At the HSE06+BSE level, SrO3 (No. 41) shows a binding energy E_bind of the lowest momentum-direct exciton of 2.420 eV.
According to HSE06, BaSrSn2Te4 (No. 10) has a theoretical smallest direct gap of 1.689 eV and a reciprocal of the direction-averaged inverse hole effective mass of 0.337 mₑ.